DFT results

formula & symmetry & functional & result \\
\hline
SrAgGaSn2 & I-4m2 & r2SCAN meta-GGA & field gradient Vzz (Sr) 1.16 ×10²¹ V/m²; field gradient's asymmetry (Sr) 0.00; quadrupole coupling size (Sr) 8.56 MHz; highest NQR line (Sr) 1.43 MHz; field gradient Vzz (Ag) -3.87 ×10²¹ V/m²; field gradient's asymmetry (Ag) 0.00 \\
BiCoSeO6 & P-31c & r²SCAN+U & field gradient Vzz (Bi) -18.5 ×10²¹ V/m²; field gradient's asymmetry (Bi) 0.00; quadrupole coupling size (Bi) 188 MHz; highest NQR line (Bi) 31.4 MHz; field gradient Vzz (Co) 0.058 ×10²¹ V/m²; field gradient's asymmetry (Co) 0.00 \\
BaNiBiAs & P4/nmm, no. 129 & r²SCAN+rVV10 & field gradient Vzz (Ba) -4.82 ×10²¹ V/m²; field gradient's asymmetry (Ba) 0.00; quadrupole coupling size (Ba) 27.5 MHz; highest NQR line (Ba) 13.8 MHz; field gradient Vzz (Ni) -0.69 ×10²¹ V/m²; field gradient's asymmetry (Ni) 0.00 \\
Mg4PtZn2 & R-3m & r2SCAN meta-GGA & field gradient Vzz (Zn) -0.97 ×10²¹ V/m²; field gradient's asymmetry (Zn) 0.00; quadrupole coupling size (Zn) 2.86 MHz; highest NQR line (Zn) 0.858 MHz \\
Y5Bi4Te & Immm, no. 71 & r²SCAN+rVV10 & field gradient Vzz (Te) 2.28 ×10²¹ V/m²; field gradient's asymmetry (Te) 0.32 \\
CaMg6MnO8 & P4/mmm, no. 123 & r²SCAN+U & field gradient Vzz (Ca) 3.74 ×10²¹ V/m²; field gradient's asymmetry (Ca) 0.00; quadrupole coupling size (Ca) 3.69 MHz; highest NQR line (Ca) 0.792 MHz; field gradient Vzz (Mn) 1.68 ×10²¹ V/m²; field gradient's asymmetry (Mn) 0.00 \\
TiWB4 & Immm & r2SCAN meta-GGA & field gradient Vzz (Ti) 2.00 ×10²¹ V/m²; field gradient's asymmetry (Ti) 0.59; quadrupole coupling size (Ti) 11.9 MHz; highest NQR line (Ti) 2.46 MHz; field gradient Vzz (W) -8.75 ×10²¹ V/m²; field gradient's asymmetry (W) 0.64 \\
YFeAl11 & C2/m, no. 12 & r2SCAN meta-GGA & field gradient Vzz (Y) -1.41 ×10²¹ V/m²; field gradient's asymmetry (Y) 0.96; field gradient Vzz (Fe) 1.74 ×10²¹ V/m²; field gradient's asymmetry (Fe) 0.26 \\
CaPtBi & Pnma, no. 62 & r2SCAN meta-GGA & field gradient Vzz (Ca) 0.29 ×10²¹ V/m²; field gradient's asymmetry (Ca) 0.76; quadrupole coupling size (Ca) 0.289 MHz; highest NQR line (Ca) 0.058 MHz; field gradient Vzz (Bi) 21.9 ×10²¹ V/m²; field gradient's asymmetry (Bi) 0.03 \\
Zr2Ta3Ge4 & P21/c, no. 14 & r2SCAN meta-GGA & field gradient Vzz (Zr) 3.11 ×10²¹ V/m²; field gradient's asymmetry (Zr) 0.37; quadrupole coupling size (Zr) 13.3 MHz; highest NQR line (Zr) 3.87 MHz \\
SrPd3Au9 & C2/m, no. 12 & r2SCAN meta-GGA & field gradient Vzz (Sr) 1.84 ×10²¹ V/m²; field gradient's asymmetry (Sr) 0.49; quadrupole coupling size (Sr) 13.6 MHz; highest NQR line (Sr) 2.21 MHz \\
C18H15NO3 & P-1 & r²SCAN+rVV10 & field gradient Vzz (N) -8.80 ×10²¹ V/m²; field gradient's asymmetry (N) 0.04; quadrupole coupling size (N) 4.35 MHz; highest NQR line (N) 3.31 MHz \\
BaSr2Bi2 & P-3m1 & r²SCAN+rVV10 & field gradient Vzz (Ba) 1.89 ×10²¹ V/m²; field gradient's asymmetry (Ba) 0.00; quadrupole coupling size (Ba) 10.8 MHz; highest NQR line (Ba) 5.40 MHz; field gradient Vzz (Sr) 2.00 ×10²¹ V/m²; field gradient's asymmetry (Sr) 0.00 \\
ZnGaSn2 & P4/mmm, no. 123 & r2SCAN meta-GGA & field gradient Vzz (Zn) -0.85 ×10²¹ V/m²; field gradient's asymmetry (Zn) 0.00; quadrupole coupling size (Zn) 2.51 MHz; highest NQR line (Zn) 0.753 MHz; field gradient Vzz (Ga) -2.47 ×10²¹ V/m²; field gradient's asymmetry (Ga) 0.00 \\
LaCuAu2 & C2/c & r2SCAN meta-GGA & field gradient Vzz (La) 9.08 ×10²¹ V/m²; field gradient's asymmetry (La) 0.62; quadrupole coupling size (La) 45.2 MHz; highest NQR line (La) 9.30 MHz; field gradient Vzz (Cu) 7.38 ×10²¹ V/m²; field gradient's asymmetry (Cu) 0.23 \\
W2CoPt8 & C2/m, no. 12 & r2SCAN meta-GGA & field gradient Vzz (W) 4.42 ×10²¹ V/m²; field gradient's asymmetry (W) 0.06; field gradient Vzz (Co) 5.32 ×10²¹ V/m²; field gradient's asymmetry (Co) 0.43; quadrupole coupling size (Co) 54.1 MHz; highest NQR line (Co) 11.4 MHz \\
U2H2Br3Cl & P3m1, no. 156 & r²SCAN+rVV10 & field gradient Vzz (Cl) -0.29 ×10²¹ V/m²; field gradient's asymmetry (Cl) 0.66; quadrupole coupling size (Cl) 0.563 MHz; highest NQR line (Cl) 0.301 MHz \\
RbAgZrCl6 & P-31c, no. 163 & r²SCAN+rVV10 & field gradient Vzz (Zr) -0.94 ×10²¹ V/m²; field gradient's asymmetry (Zr) 0.00; quadrupole coupling size (Zr) 3.98 MHz; highest NQR line (Zr) 1.19 MHz; field gradient Vzz (Cl) 5.14 ×10²¹ V/m²; field gradient's asymmetry (Cl) 0.61 \\
Ti4Zn2CN & P-3m1, no. 164 & r2SCAN meta-GGA & field gradient Vzz (N) -0.18 ×10²¹ V/m²; field gradient's asymmetry (N) 0.00; quadrupole coupling size (N) 0.087 MHz; highest NQR line (N) 0.065 MHz \\
La4GePSe2 & P2/m, no. 10 & r²SCAN+rVV10 & field gradient Vzz (Ge) 0.86 ×10²¹ V/m²; field gradient's asymmetry (Ge) 0.28; quadrupole coupling size (Ge) 4.06 MHz; highest NQR line (Ge) 0.672 MHz; field gradient Vzz (P) 0.64 ×10²¹ V/m²; field gradient's asymmetry (P) 0.61 \\
Cd2SnAs4 & Pnma, no. 62 & r²SCAN+rVV10 & field gradient Vzz (Cd) 8.37 ×10²¹ V/m²; field gradient's asymmetry (Cd) 0.33; field gradient Vzz (Sn) -2.61 ×10²¹ V/m²; field gradient's asymmetry (Sn) 0.18 \\
HfCoRu2B & P4/mmm, no. 123 & r2SCAN meta-GGA & field gradient Vzz (B) 0.07 ×10²¹ V/m²; field gradient's asymmetry (B) 0.00; quadrupole coupling size (B) 0.072 MHz; highest NQR line (B) 0.036 MHz \\
C12H14CaN4O8 & C2/c, no. 15 & r²SCAN+rVV10 & field gradient Vzz (Ca) 0.88 ×10²¹ V/m²; field gradient's asymmetry (Ca) 0.96; quadrupole coupling size (Ca) 0.867 MHz; highest NQR line (Ca) 0.167 MHz \\
K2SrCl4 & Pbam, no. 55 & r²SCAN+rVV10 & field gradient Vzz (K) 1.10 ×10²¹ V/m²; field gradient's asymmetry (K) 0.55; quadrupole coupling size (K) 1.60 MHz; highest NQR line (K) 0.841 MHz; field gradient Vzz (Sr) 3.80 ×10²¹ V/m²; field gradient's asymmetry (Sr) 0.64 \\